First-principles data

bare Si0.5Ge0.5(100), with buckled dimers (p(2×2)), surface Si atom (bonded to Si and 2 Ge, and to Cl of the adsorbate; 0.4 Å below the adsorbate-free surface's top heavy atom) beside reacted MoO2Cl2 (split into ClMoO2 (on Ge and Si) and Cl (on Si)), coverage 0.82 per nm²
functional: PBEsol ΔSCF on r2SCAN+rVV10 geometries
remark: its lab check passed, but had no case like this; one random arrangement of the alloy; other products may be lower
Si 2p3/2 BE (vs. E$_{vac}$ of the adsorbate-free surface, one-point calibration to experiment): 104.72 eV
Si 2p3/2 BE shift from the substrate signal: 0.43 eV

amorphous SiO$_{2}$ with a surface OH density of 4.1 nm⁻², surface Si atom (bonded to 4 O, and to C of the adsorbate; 1.4 Å below the adsorbate-free surface's top heavy atom) beside intact adsorbed 1,3-dimethylimidazol-2-ylidene, θ = 0.69 nm⁻²
functional: HSE06 ΔSCF on r2SCAN+rVV10 geometries
remark: its lab check passed, but had no case like this; one small patch, and a learned potential made the glass; the surface is metastable, as it has a lower form; at best metastable, as a reacted form is lower
Si 2p3/2 BE (vs. E$_{vac}$ of the adsorbate-free surface, one-point calibration to experiment): 108.51 eV
Si 2p3/2 BE shift from the substrate signal: -0.41 eV

(111)-oriented CoSi$_{2}$ with a bare surface ending in the atomic planes Si, Co, Si, surface Si atom (bonded to H, 3 Co and 3 Si, and to Si of the adsorbate; 0.1 Å below the adsorbate-free surface's top heavy atom) beside reacted Si2H6 (split into SiH3 (on Co) and SiH3 (on Co and Si)), θ = 0.91 nm⁻²
functional: PBEsol ΔSCF on r2SCAN+rVV10 geometries
remark: its lab check passed, but had no case like this; other products may be lower
Si 2p3/2 core-level binding energy relative to E$_{F}$ (calibrated against one experimental peak): 99.59 eV
Si 2p3/2 BE shift from the substrate signal: 0.01 eV

bare Si(100) in the p(2×2) buckled-dimer reconstruction, surface Si atom (bonded to 3 Si, and to B of the adsorbate; 0.2 Å below the adsorbate-free surface's top heavy atom) beside intact adsorbed BCl3, θ = 0.85 nm⁻²
functional: HSE06 ΔSCF on r2SCAN+rVV10 geometries
remark: its lab check passed, but had no case like this; at best metastable, as a reacted form is lower
Si 2p3/2 BE (vs. E$_{vac}$ of the adsorbate-free surface, one-point calibration to experiment): 104.07 eV
Si 2p3/2 BE shift from the substrate signal: -0.23 eV

bare NiSi(010), in the setting Pnma, whose b is the shortest axis, Si atom (in CH3Cl2Si; bonded to C and 2 Cl, and to Si of the surface) of reacted SiMeCl3 (split into CH3Cl2Si (on Ni and Si) and Cl (on Si)), coverage 0.89 per nm²
functional: RPBE ΔSCF on r2SCAN+rVV10 geometries
remark: its lab check passed, but had no case like this; the thin slab distorts; the surface is metastable, as it has a lower form; other products may be lower
Si 2p3/2 core-level binding energy relative to E$_{F}$ (calibrated against one experimental peak): 101.30 eV
Si 2p3/2 BE shift from the substrate signal: 1.63 eV

β-Si$_{3}$N$_{4}$ (0001) surface without adsorbates, surface Si atom (bonded to 3 N, and to O of the adsorbate; 1.6 Å below the adsorbate-free surface's top heavy atom) beside adsorbed atomic O, θ = 0.67 nm⁻²
functional: PBEsol ΔSCF on r2SCAN+rVV10 geometries
remark: its lab check passed, but had no case like this; the surface is metastable, as it has a lower form; a bond of the surface opens
Si 2p3/2 BE (vs. E$_{vac}$ of the adsorbate-free surface, one-point calibration to experiment): 107.37 eV
Si 2p3/2 BE shift from the substrate signal: 0.64 eV